Simulation summary

When TiI4 adsorbed on a full inhibitor layer of (dimethylamino)trimethylsilane (bound by SiMe3(NMe2) + H* → SiC3H9* + C2H7N; 0.7 per nm²) on amorphous SiO₂ with a methylated surface, used as a model of SiOCH, having 2.8 Si-CH₃ and 1.4 OH per square nanometer (simulation cell cross-section 1.45 nm²) is calculated with transition-state theory on optB88-vdW//r²SCAN+rVV10 (remark: not checked against measurements; one patch of a glass that a learned potential made; the slab may have a lower form; with estimated vibrations), the log10(k_des/s⁻¹) for molecular desorption at 250 °C is 10.8, the log10(k_des/s⁻¹) for molecular desorption at 400 °C is 12.3 and the log10(k_des/s⁻¹) for molecular desorption at 550 °C is 13.2.

When tetrakis(dimethylamido)hafnium adsorbed on a full inhibitor layer of butanoic acid (bound by nPrCOOH + OH* → C4H7O2* + H2O; 5.0 per nm²), less one molecule per cell, on non-crystalline HfO₂ with 6.7 surface OH groups per square nanometer (simulation cell cross-section 1.19 nm²) is calculated with transition-state theory on rev-vdW-DF2//r²SCAN+rVV10 (remark: not checked against measurements; one patch of a glass that a learned potential made; with estimated vibrations), the log10(k_des/s⁻¹) for molecular desorption at 150 °C is 11.9.

When H2 adsorbed on TiN(111), with a full layer of O in the places of the next N, and H on one O in three, carrying the product of O-H* + Ru(tmm)(CO)3 → O-Ru(CO)3(tmm·H)* (simulation cell cross-section 0.93 nm²) is calculated with transition-state theory on optB88-vdW//r²SCAN+rVV10 (remark: not checked against measurements; the precursor's own reaction is doubtful; the reference surface relaxed to a lower form), the log10(k_des/s⁻¹) for molecular desorption at 150 °C is 12.7, the log10(k_des/s⁻¹) for molecular desorption at 250 °C is 12.9, the log10(k_des/s⁻¹) for molecular desorption at 350 °C is 12.9 and the log10(k_des/s⁻¹) for molecular desorption at 450 °C is 12.9.

We ran transition-state theory on r²SCAN+rVV10 on (cyclopentadienyl)tris(dimethylamido)hafnium adsorbed on a full inhibitor layer of thiophene (bound by thiophene → C4H3S* + ½ H2; 4.7 per nm²) on clean (111) surface of copper (simulation cell cross-section 1.48 nm²) (remark: not checked against measurements; with estimated vibrations) and found that its log10(k_des/s⁻¹) for molecular desorption at 150 °C is 12.1.

We ran transition-state theory on rev-vdW-DF2//r²SCAN+rVV10 on MoO2Cl2 adsorbed on a full inhibitor layer of aniline (bound by aniline → C6H6N* + ½ H2; 4.0 per nm²) on O-precovered Ru(0001) (θ = 0.25 ML, hcp hollows, 2×2 structure) (simulation cell cross-section 1.76 nm²) (remark: not checked against measurements; with estimated vibrations) and found that its log10(k_des/s⁻¹) for molecular desorption at 250 °C is 12.3.

When (cyclopentadienyl)tris(dimethylamido)zirconium adsorbed on a full inhibitor layer of aniline (bound by aniline → C6H6N* + ½ H2; 2.7 per nm²) on clean (110) surface of tungsten (simulation cell cross-section 1.48 nm²) is calculated with transition-state theory on optB88-vdW//r²SCAN+rVV10 (remark: not checked against measurements; with estimated vibrations), the log10(k_des/s⁻¹) for molecular desorption at 150 °C is 6.1.

We ran transition-state theory on rev-vdW-DF2//r²SCAN+rVV10 on H2 adsorbed on amorphous WO3 with 4.1 OH per nm² (a model of tungsten's native oxide), carrying the product of O-H* + MoCl5 → O-MoCl4* + HCl (1.46 nm² cell) (remark: not checked against measurements; one patch of a glass that a learned potential made; the precursor's own reaction is doubtful) and found that its log10(k_des/s⁻¹) for molecular desorption at 150 °C is 12.0, its log10(k_des/s⁻¹) for molecular desorption at 250 °C is 11.9, its log10(k_des/s⁻¹) for molecular desorption at 350 °C is 11.8 and its log10(k_des/s⁻¹) for molecular desorption at 450 °C is 11.7.

We ran transition-state theory on rev-vdW-DF2//r²SCAN+rVV10 on tris(tert-butoxy)(hydroxy)silane adsorbed on a full inhibitor layer of butanethiol (bound by BuSH → C4H9S* + ½ H2; 5.9 per nm²), less one molecule per cell, on bare Mo(110) (1.54 nm² cell) (remark: not checked against measurements; with estimated vibrations) and found that its log10(k_des/s⁻¹) for molecular desorption at 150 °C is 12.8.